Simulation summary

According to DFT-PBEsol, RuGe in Pm-3m (remark: without LO-TO splitting) has a highest Γ-point phonon frequency of 169 cm^-1.

According to DFT-r2SCAN, ZrCr2SiC4 in P3m1, trigonal (on the lattice of TiCr2SiC4) (remark: without LO-TO splitting) has a highest Γ-point phonon frequency of 772 cm^-1.

According to DFT-PBEsol, the zinc molybdenum oxide Zn3MoO6 in R3, rhombohedral (+1% biaxial strain in the (0001) plane) (remark: without LO-TO splitting) has a highest Γ-point phonon frequency of 786 cm^-1.

According to DFT-r2SCAN, In3GaAsPSb2 in Cm (-1% biaxial strain in the (001) plane) (remark: without LO-TO splitting) has a highest Γ-point phonon frequency of 337 cm^-1.

According to DFT-r2SCAN, SiF3 in Fm-3m, cubic (remark: without LO-TO splitting) has a highest Γ-point phonon frequency of 677 cm^-1.

According to DFT-PBEsol, the cesium indium sulfide CsInS2 in I-4m2, tetragonal (remark: without LO-TO splitting) has a highest Γ-point phonon frequency of 285 cm^-1.

According to PET-OMat-S (machine-learned potential), B3Al2As4Sb in R3m, rhombohedral (remark: without LO-TO splitting) has a highest Γ-point phonon frequency of 658 cm^-1.

According to DFT-PBEsol, BaNbSbO6 in Cm, monoclinic (remark: without LO-TO splitting) has a highest Γ-point phonon frequency of 822 cm^-1.

At the SOGGA level, CsSnH2Br in Cm, monoclinic (remark: without LO-TO splitting) shows a highest Γ-point phonon frequency of 1495 cm^-1.

At the rVV10 level, ordered TaSnS3.5Se0.5 in P3m1, trigonal (remark: without LO-TO splitting) shows a highest Γ-point phonon frequency of 355 cm^-1.

At the DFT-PBEsol level, the scandium aluminum germanide Sc2Al3Ge in R-3m, rhombohedral (remark: without LO-TO splitting) shows a highest Γ-point phonon frequency of 458 cm^-1.

According to DFT-PBEsol, ordered In0.75Ga0.25As0.25Sb0.75 in R3m, rhombohedral (remark: without LO-TO splitting) has a highest Γ-point phonon frequency of 206 cm^-1.

According to rigid-ion Morse (force field), ZnSiO3 in R32 (remark: without LO-TO splitting) has a highest Γ-point phonon frequency of 920 cm^-1.

According to DFT-r2SCAN, KY2F7 in Cmmm (on the lattice of KSc2F7) (remark: without LO-TO splitting) has a highest Γ-point phonon frequency of 660 cm^-1.

At the DFT-PBEsol level, NbCu2 intermetallic in I4/mmm, tetragonal (on the lattice of NbPt2) (remark: without LO-TO splitting) shows a highest Γ-point phonon frequency of 187 cm^-1.

At the DFT-PBEsol level, ordered Ga0.6Al0.4P in I-4m2, tetragonal (remark: without LO-TO splitting) shows a highest Γ-point phonon frequency of 467 cm^-1.

At the GAM level, MgCd2ZnTe4 in R3m (remark: without LO-TO splitting) shows a highest Γ-point phonon frequency of 253 cm^-1.

According to DFT-r2SCAN, hexagonal palladium monotelluride (remark: without LO-TO splitting) has a highest Γ-point phonon frequency of 167 cm^-1.

According to DFT-PBEsol, the lanthanum iron antimonide La3FeSb in P4mm, tetragonal (remark: without LO-TO splitting) has a highest Γ-point phonon frequency of 132 cm^-1.

At the DFT-PBEsol level, CoPd5GeSi2 in Amm2, orthorhombic (remark: without LO-TO splitting) shows a highest Γ-point phonon frequency of 382 cm^-1.

At the MACE-MPA-0 (machine-learned potential) level, the potassium gallium yttrium oxide K2GaYO4 in P2/m, monoclinic (on the lattice of K2GaInO4) (remark: without LO-TO splitting) shows a highest Γ-point phonon frequency of 549 cm^-1.

At the DFT-HSE06 level, L12 TiPt3 (remark: without LO-TO splitting) shows a highest Γ-point phonon frequency of 173 cm^-1.

According to r²SCAN+D3(BJ), C3BrN in P21/m, monoclinic (on the lattice of C3ClN) (remark: doubtful: it relaxed to a cell whose proportions differ from the given one's by over 8%; without LO-TO splitting) has a highest Γ-point phonon frequency of 2316 cm^-1.

At the DFT-PBEsol level, Ca3FeNb2O9 in P-3m1 (remark: without LO-TO splitting) shows a highest Γ-point phonon frequency of 832 cm^-1.